Ce2HfO6 [Immm, no. 71], uniaxially strained by +3% along [100], zero transverse strain / DFT (PBEsol) / theoretical band gap: 1.88 eV
Ag3CdNiSe4 [P-43m, no. 215] / r2SCAN+rVV10 / theoretical band gap: 0.00 eV